With r²SCAN, we obtain for LuBaIO6 [P312, No. 149] a me* in the ab plane of 0.59 m0 and an electron effective mass me* along the c direction of 0.69 m0. With r²SCAN+rVV10, we obtain for InRb3S3 [C2/m, No. 12] a me* at 20° from [101] of 0.32 m0, an electron effective mass along [010] of 0.35 m0 and a me* at 12° from [10−1] of 0.42 m0. Calculations on C12H10CuN12 [P-1] with r²SCAN+rVV10 yield a me* (13° from [100]) of 20 m0. With r²SCAN+rVV10, we obtain for In2CaAs2 [P63/mmc, No. 194] a me* in the ab plane of 0.11 m0 and an electron effective mass me* along the c direction of 0.051 m0. With r²SCAN+rVV10, we obtain for K3CeP2 [Ibam] an electron effective mass me* along the c direction of 0.60 m0, an electron effective mass me* along the a direction of 0.88 m0 and an electron effective mass along [010] of 1.0 m0. Calculations on Pu2SrH8 [C2/m, No. 12] with r²SCAN yield a me* at 19° from c of 18 m0 and an electron effective mass along [010] of 20 m0. Calculations on WY3O7 [C2221, No. 20] with r²SCAN+U yield an electron effective mass me* along the c direction of 0.76 m0, an electron effective mass along [010] of 1.4 m0 and an electron effective mass me* along the a direction of 1.8 m0. Calculations on 15R-SiC with r²SCAN yield a me* in the ab plane of 0.33 m0 and an electron effective mass me* along the c direction of 0.47 m0. Experimentally, it has an electron mass of 0.25 m_e (15R, in the basal plane, 298 K) and an electron mass of 0.53 m_e (15R, along c, Faraday rotation). With r²SCAN+rVV10, we obtain for TlPuSe2 [R-3m] a me* in the ab plane of 7.9 m0. Calculations on ZnSeO4 [Pnma, No. 62] with r²SCAN yield an electron effective mass me* along the a direction of 0.38 m0, an electron effective mass me* along the c direction of 0.44 m0 and an electron effective mass along [010] of 0.50 m0. Calculations on C10H10O4 [P-1, No. 2] with r²SCAN+rVV10 yield a me* (11° from [100]) of 4.2 m0, a me* at 8° from c of 28 m0 and an effective mass of electrons (14° from the normal to the a–c plane) of 37 m0. Calculations on InNiSr3O6 [C2/c, No. 15] with r²SCAN+U yield an electron effective mass along [010] of 2.8 m0 and an electron effective mass me* along the a direction of 2.9 m0. Calculations on Gd3LiSiS7 [P63, No. 173] with r²SCAN yield a me* in the ab plane of 1.6 m0 and an electron effective mass me* along the c direction of 1.1 m0. With r²SCAN, we obtain for YCrS3 [Pnma] an electron effective mass me* along the a direction of 0.66 m0, an electron effective mass me* along the c direction of 0.77 m0 and an electron effective mass along [010] of 4.6 m0. Calculations on KWO8P2 [P21/c, No. 14] with r²SCAN+U yield a me* at 17° from [10−1] of 9.1 m0, an electron effective mass along [010] of 15 m0 and a me* at 31° from [101] of 21 m0. Calculations on Sr2AgN [R-3m] with r²SCAN+rVV10 yield a me* in the ab plane of 0.25 m0 and an electron effective mass me* along the c direction of 0.16 m0.